When GaAl5As4Sb2 in P3m1 (+5.4% shear strain between [0001] and [1-100]) is calculated with DFT-PBEsol, the E(ε) − E(0) is 6.120 meV per atom and the stress in shear is 1.451 GPa.
We ran r²SCAN+D3(BJ) on Ga2In4Se3Te3 in P3m1 ((0001)-plane biaxial strain: +2.4%, cell clamped out of plane) and found that its E(ε) − E(0) is 9.277 meV per atom and its average in-plane stress (tensile positive) is 1.971 GPa.
When Mn3Sn2 in Pnma (+5.4% shear deformation between [100] and [010]) is calculated with DFT-r2SCAN (remark: doubtful), the E(ε) − E(0) is 10.05 meV per atom and the stress in shear is 3.201 GPa.
We ran MACE-MPA-0 (machine-learned potential) on Hf4O4Ti3Zr in Cm ((010)-plane biaxial strain: +1.6%, cell clamped out of plane) and found that its E(ε) − E(0) is 8.726 meV per atom and its average in-plane stress (tensile positive) is 5.784 GPa.
We ran DFT-r2SCAN on CGe4Si4Sn in Cm (under biaxial strain of +2.25% in the (100) plane) and found that its E(ε) − E(0) is 11.67 meV per atom and its average in-plane stress (tensile positive) is 4.044 GPa.
We ran PET-MAD-S 1.6 (machine-learned potential) on Mo2Ta2W3 in R-3m (under biaxial strain of +1% in the (0001) plane) and found that its E(ε) − E(0) is 3.651 meV per atom and its average in-plane stress (tensile positive) is 3.524 GPa.
We ran GFN1-xTB (tight binding) on ordered Hf0.2Ti0.8N in I4/mmm ([110] axis strained uniaxially by +2.25%) and found that its E(ε) − E(0) is 4.576 meV per atom and its uniaxial tensile stress (negative in compression) is 6.026 GPa.
We ran PET-MAD-S 1.6 (machine-learned potential) on ScZrP2 in R-3m (+1.2% uniaxial strain along [0001]) and found that its E(ε) − E(0) is 0.874 meV per atom and its uniaxial tensile stress (negative in compression) is 1.299 GPa.